First-principles data

* Sr3Co8C6 (Fmmm, No. 69): PBE a 5.074 Å, unit-cell parameter b 9.516 Å, c-axis lattice parameter 15.80 Å